First-principles data

Ca4Zr3V8TcO32 (Fmm2, No. 42)
functional: HSEsol
formation energy per atom: -2.81 eV atom⁻¹

zinc-blende CdTe
functional: r2SCANh
formation energy per atom: -0.62 eV atom⁻¹
lab value: formation enthalpy -100.8 kJ/mol (zincblende, 300 K)

Fe2O(PO4) (C2/c, No. 15)
functional: HSE06
formation energy per atom: -2.06 eV atom⁻¹

V4Ni2P3 (Amm2, No. 38)
functional: r2SCAN
formation energy per atom: -0.83 eV atom⁻¹

CrMo31O48 (R3)
functional: r2SCAN+U
formation energy per atom: -1.94 eV atom⁻¹

La3Ni3Si (C2/m)
functional: r2SCAN
formation energy per atom: -0.45 eV atom⁻¹

MgZrRu2H6 (Fm-3m, No. 225)
functional: r2SCAN
formation energy per atom: -0.21 eV atom⁻¹

CaLa3Te4 (Cmmm, No. 65)
functional: LDA
formation energy per atom: -1.62 eV atom⁻¹

IrPt8Ga7Sn8 (F-43m, No. 216)
functional: r2SCAN
formation energy per atom: -0.47 eV atom⁻¹

Hf3BTe3 (P21/m, No. 11)
functional: r2SCAN
formation energy per atom: -0.89 eV atom⁻¹

Y24Al7TcO48 (P1, No. 1)
functional: r2SCAN
formation energy per atom: -3.65 eV atom⁻¹

Pb15Zr16WO48 (P1, No. 1)
functional: r2SCAN
formation energy per atom: -2.66 eV atom⁻¹